Simulation summary

r²SCAN predicts that CaRh$_4$In$_6$ (I-42m) has an interband ε2 (0.5 eV) of 85, an interband ε2 (0.75 eV) of 48, an interband ε2 (1 eV) of 41, an interband ε2 (1.25 eV) of 26, an interband ε2 (1.5 eV) of 20 and an interband ε2 (2 eV) of 16.
r²SCAN gives Sr$_2$PdGa$_{10}$ (I4/mmm) an interband ε2 (3 eV) of 18 and an interband ε2 (5 eV) of 5.5.
r²SCAN predicts that WC-type tantalum arsenide has an interband ε2 (3 eV) of 14 and an interband ε2 (5 eV) of 17.
r²SCAN predicts that Sc$_3$Ru$_4$Ga (P4/mmm) has an interband ε2 (3 eV) of 13 and an interband ε2 (5 eV) of 13.
r²SCAN gives Sc5As4S (I4/m) an interband ε2 (0.5 eV) of 1.9, an interband ε2 (0.75 eV) of 1.1, an interband ε2 (1 eV) of 2.7, an interband ε2 (1.25 eV) of 6.1, an interband ε2 (1.5 eV) of 8.6 and an interband ε2 (2 eV) of 10.
r²SCAN gives Mg$_6$PdAu (I4/mmm) an interband ε2 (3 eV) of 5.5 and an interband ε2 (5 eV) of 2.0.
r²SCAN predicts that La3Pd20Si6 (Fm-3m) has an interband ε2 (3 eV) of 13 and an interband ε2 (5 eV) of 6.5.
r²SCAN gives Sr2MgAg4Zn3 (P-4m2) an interband ε2 (3 eV) of 2.7 and an interband ε2 (5 eV) of 2.9.